crystal, system, theory, remark, result
a-InGaZnO (In:Ga:Zn = 3:1:2), "O atom (bonded to 1 In, 1 Ga and 1 Zn at 1.91 to 2.26 Å), non-defective cell, melt-quench realization 5", r²SCAN with semicore states, such values missed their lab check; a learned potential made the glass, C_Q(¹⁷O) 3.47 MHz
alpha-quartz SiO2, "P–C complex (P_Si–C_Si), charge 0, spin 1/2, about C1 symmetry, nucleus: O with 1 C at 1.35 Å and 1 Si at 1.62 Å, 1.35 Å from the atom with the most spin", hybrid DFT (HSE06), this charge is never the stable one, site-projected net spin of p character (PAW sphere) 0.060 electrons
Si2N2O (amorphous), "reaction Si-N + HBr → Si-Br + H-N of one molecule with one Si-N bond, at one 1.72 Å bond picked for a low transition state, with the attacked Si bonded to 1 O and 3 N, and the leaving N to 3 Si at angles of 87° and 122° to the bond, in the product", r²SCAN+rVV10, a learned potential made the glass; the attacked bond doesn't fully break, Si–N distance (attacked atom to leaving atom) 1.84 angstrom; Si–Br distance (attacked atom to the molecule's Br) 2.49 angstrom; distance of the transferred hydrogen atom from the molecule's bromine atom 2.31 angstrom; N(leaving)–H(transferred) distance 1.03 angstrom
Si-H bond oxidation by aqueous peracetic acid (Si cluster model Si(SiH3)3-H), "+3 explicit H2O, 1 M etchant, 1-step oxidation", DLPNO-CCSD(T)/CBS//B3LYP-D4 plus ωB97M-V/SMD solvation, "this method missed its lab check; B3LYP-D4 and ωB97M-V disagree, so the saddle may be misplaced", maximum Gibbs energy rise from the reactants or any minimum to a later transition state at 25 °C 123.4 kJ/mol; log10 of the per-bond transition state theory rate in s⁻¹ at 25 °C in 1 M etchant -8.8
gaseous Ni(dmamp)⁺, "triplet, cation of: (1-dimethylamino-2-methyl-2-propoxo)nickel", ωB97X-D3(BJ), -, ZPE correction 5.513 eV
cluster of 6 Au atoms on a WSe2 monolayer, "lowest total energy among the structures sampled, no cluster-surface reaction", HSE06+D3(BJ)//r²SCAN+rVV10, the same calculation in r2SCAN+rVV10 missed its lab check; the flat form isn't level, binding energy per atom relative to isolated adatoms (positive = bound) 1.40 eV; E_b = (E_slab + n E_atom − E_cluster/slab)/n 2.35 eV; splitting energy into 4-atom + 2-atom adsorbed clusters 1.91 eV
W(110) (clean surface), "reaction CH3SO3* → CH3* + SO2* + O* at a full inhibitor layer of methanesulfonic acid (bound by MeSO3H → CH3SO3* + ½ H2; 6.1 per nm²), surface cell area 1.48 nm²", transition-state theory on r²SCAN+rVV10, this method missed its lab check on layers' densities and losses; other bonds change too; with estimated vibrations, log10 of the forward pre-exponential factor (in s⁻¹) at 250 °C 13.9; log10 k_fwd (k_fwd in s⁻¹) at 250 °C -1.1
gas-phase reaction [Cu(OMe)]2 → 2 Cu(OMe), -, CCSD(T)//PBE0-D3(BJ), not checked against measurements; a large T1 diagnostic, reaction enthalpy for dissociation at 298 K 223.9 kJ/mol